Compound; Case; Theory; Shortest bond from adsorbate Br to surface Ir [Å]
atomic Br adsorbed on Ir(111), with a quarter layer of O in fcc hollows (2×2); areal density of adsorbates: 0.98 nm⁻²; r²SCAN+rVV10; 2.43